Computed values

crystal  symmetry  case  theory  remark  result  experiment
PtPdSi  #216  -  DFT-PBEsol  -  bulk modulus 207 GPa  -
Sc4YN5  I4/m  -  DFT-r2SCAN  -  volume 12.1 Å³ per atom  -
8H-SiC  #186  pressure: 2.5 GPa  DFT-PBEsol  -  lowest optical phonon at the zone centre (negative if imaginary) 109.8 cm⁻¹; mean lattice thermal conductivity at 300 K 367.7 W/(m K); lattice thermal conductivity across the c axis at 300 K 414.4 W/(m K); lattice thermal conductivity along the c axis at 300 K 274.3 W/(m K); mean lattice thermal conductivity at 300 K with a single isotope of each element 418.6 W/(m K)  SiC (4H, P63mc) at ambient pressure: thermal conductivity 4.9 W/(cm K), or 490 W/(m K) (300 K), thermal conductivity 345 W/(m K) (single crystal, along c, 300 K, semi-insulating); SiC (hexagonal α, P63mc) at ambient pressure: thermal conductivity 490 W/(m K) (single crystal, in the basal plane, 298 K)
Li2BeSnS4  #82  -  DFT-PBEsol  -  static permittivity 8.0  -
Ta2TiWSi4  #25  -  DFT-r2SCAN  -  density 9.597 g/cm³; mean distance to the nearest neighbour 2.612 Å; lattice constant a 3.027 Å; lattice constant b 7.976 Å; mean distance from the W site to its 12 nearest neighbours 2.789 Å  -
Sc2O2S  #164  +3% (0001) biaxial strain  MACE-MPA-0+D3(BJ) (machine-learned potential)  -  energy relative to the unstrained cell 19.28 meV/atom; mean in-plane stress, positive in tension 7.423 GPa  -
LaLuZrGa2  I-4m2  at 4 GPa  DFT-HSE06  -  calculated band gap 0.00 eV  -
Sr2STe  R-3m  -  PET-OMAD-S (machine-learned potential)  without LO-TO splitting  top optical phonon 191 cm⁻¹  -